DFT results

vapor-phase Te(SiH3)2 splitting into neutral Te(SiH3) and SiH3 fragments
functional: r2SCAN-D4//ωB97X-D3(BJ)
remark: not checked against measurements
energy required to break the bond at T = 0 K: 2.55 eV

HfI4 [C2/c]
functional: rev-vdW-DF2
remark: not checked against measurements; has imaginary modes
heat of formation at 298 K from solid hafnium and I2 gas at 1 bar, with harmonic phonons: -1.198 eV/atom

N(CH3)2 ligand loss from Al(N(CH3)2)Cl* to give AlCl* and N(CH3)2* on the Al-terminated (110) surface of Al3Ti
functional: harmonic transition-state theory on rev-vdW-DF2
remark: this method missed its lab check on barriers
log10(k_f/s⁻¹) at 200 °C: 3.3
log10(k_f/s⁻¹) at 300 °C: 5.1
log10(k_f/s⁻¹) at 400 °C: 6.4
log10 of the backward rate constant in site⁻¹ s⁻¹ at 300 °C and unit coverages: 8.5

gas-phase dissociation c-C4H8⁺ → C4H7 (SMILES [CH]1CCC1) + H⁺, parent molecule: cyclobutane
functional: ωB97M-V//ωB97X-D3(BJ)
remark: not checked against measurements
reaction energy for dissociation at 0 K: 8.05 eV

N-for-O substitution in amorphous In-Ga oxide with 1 In to every 5 Ga, on a fourfold-coordinated O site with Ga (1.91, 2.06, 2.07 Å) and In (2.33 Å) neighbors in the pristine host
functional: HISS
remark: a learned potential made the glass; not checked against measurements, and a related check on crystals missed; one site in one model
energy change on filling the oxygen vacancy from ½N2 (charge 0 before and -1 after, Fermi level at the conduction band edge, negative if favourable): -1.27 eV
energy change on filling the oxygen vacancy from ½N2 (charge +2 before and -1 after, Fermi level at the conduction band edge, negative if favourable): -2.40 eV

(0001)-oriented α-Al2O3 with a hydroxylated surface (15.3 bridging OH sites/nm²), band of the Al-O stretch of OH bonded to two Al (mixed with the motion of the slab's own bonds; one mode per cell) at the reacting site after the step O-H* + SiMe2(NMe2)2 → O-SiMe2(NMe2)* + HNMe2, cell area 1.4 nm²
functional: r2SCAN+rVV10
remark: the product may have lower forms
average length of the stretching bonds: 1.812 angstrom
Cartesian harmonic force constant k coupling the two atoms along their bond: 11.2 eV/Å²

N_O in amorphous In-Ga-Zn-O (In:Ga:Zn = 3:1:2), at an O site with original In–O bond lengths of 2.08, 2.09 and 2.12 Å
functional: DFT (r2SCAN)
remark: a learned potential made the glass; not checked against measurements, and a related check on crystals missed; one site in one model; in a larger cell the conduction band may take its electrons
ε(+/-) − E_v: 0.67 eV

N on Mo's site in free-standing monolayer MoSi2N4
functional: dielectric-dependent range-separated hybrid r2SCAN
remark: such values missed their lab check
ε(+/0) − E_v: 0.58 eV
E_c − ε(+/0): 2.27 eV
defect level ε(+1/0) with respect to the vacuum level: -5.45 eV
ε(0/-) − E_v: 1.61 eV
E_c − ε(0/-): 1.24 eV
defect level ε(0/-1) with respect to the vacuum level: -4.42 eV